DFT results

When rhombohedral Pb2HfTiO6 (R3m, #160) is calculated with MS2 (remark: doubtful: it includes the strain energy of another functional's geometry), the energy relative to the Imm2 structure is -0.74 meV/atom.

When SnSi2 (I4/mmm) is calculated with SCAN (remark: doubtful: it includes the strain energy of another functional's geometry), the energy relative to the Imm2 structure is 416.6 meV/atom.

We ran LAK on cubic NaLaZr2O6 (Fm-3m, #225) (remark: doubtful: it includes the strain energy of another functional's geometry) and found that its energy relative to the Imm2 structure is 122.6 meV/atom.

We ran PET-MAD-S 1.6 (machine-learned potential) on hexagonal carborundum (SiC) (P-6m2, #187) and found that its energy relative to the Imm2 structure is 735.6 meV/atom.

When cubic tin monocarbide (SnC) (Fm-3m, #225) is calculated with PET-MAD-S 1.6 (machine-learned potential) (remark: doubtful: it includes the strain energy of another functional's geometry), the energy relative to the Imm2 structure is 219.6 meV/atom.